Calculated properties

rubidium yttrium scandium selenide (Rb2YScSe4) (#10) by SevenNet-0 (machine-learned potential) => formation enthalpy -1.68 eV atom⁻¹
Zn3Ru (P63/mmc) by DFT (LDA) => formation enthalpy -0.11 eV atom⁻¹
intermetallic TaFeCoPb (#216) by DFT (PBEsol) => formation enthalpy 0.19 eV atom⁻¹
lithium thallium bromide (LiTlBr2) (#63) by r2SCAN+rVV10+SOC => formation enthalpy -1.43 eV atom⁻¹
Cs2NaAsBr6 (#225) by DFT (LDA) => formation enthalpy -1.52 eV atom⁻¹
lanthanum nitride (LaN2) (#15) by GAM => formation enthalpy -0.64 eV atom⁻¹
cadmium aluminum telluride (CdAl2Te4) (#125) by optPBE-vdW => formation enthalpy -0.32 eV atom⁻¹
tantalum tungsten niobium phosphide (Ta2WNbP4) (#187) by AM05 (remark: doubtful: it includes the strain energy of another functional's geometry) => formation enthalpy -0.90 eV atom⁻¹
strontium indium germanide (SrInGe) (#12) by mBEEF (remark: doubtful: it includes the strain energy of another functional's geometry) => formation enthalpy -0.50 eV atom⁻¹
TeSe2 (#5) by r2SCAN+D3(BJ) => formation enthalpy -0.01 eV atom⁻¹
KHClI (Pm) by DFT (LDA) => formation enthalpy -1.35 eV atom⁻¹
ordered In0.25Ga0.75N (#160) by TPSS (remark: doubtful: it includes the strain energy of another functional's geometry) => formation enthalpy -0.29 eV atom⁻¹
MoIrGeSi (#65) by SevenNet-l3i5 (machine-learned potential) => formation enthalpy -0.29 eV atom⁻¹
intermetallic PtNi2Zn (#119) by DFT (PBEsol) => formation enthalpy -0.23 eV atom⁻¹
InGa3N3As (#156) by BEEF-vdW => formation enthalpy -0.04 eV atom⁻¹
intermetallic NiCu2 (#12) by r2SCAN+rVV10 => formation enthalpy 0.05 eV atom⁻¹
Cu2Ga2STe3 (C2) by N12 => formation enthalpy -0.31 eV atom⁻¹
ZnTlAsSe (#160) by hybrid DFT (HSE06) => formation enthalpy -0.34 eV atom⁻¹
Cs3SO4F (#215) by DFT (PBEsol) => formation enthalpy -2.12 eV atom⁻¹
intermetallic WPt (#51) by DFT (LDA) => formation enthalpy -0.28 eV atom⁻¹
Bi2InSbTe6 (#8) by vdW-DF3-opt1 (remark: doubtful: it includes the strain energy of another functional's geometry) => formation enthalpy -0.19 eV atom⁻¹
KGaC2O6 (#148) by SevenNet-0 (machine-learned potential) => formation enthalpy -1.68 eV atom⁻¹
ordered Sr0.5Ca0.5Al (#38) by hybrid DFT (HSE06) => formation enthalpy -0.20 eV atom⁻¹
Al3BP4 (#38) by DFT (r2SCAN) => formation enthalpy -0.48 eV atom⁻¹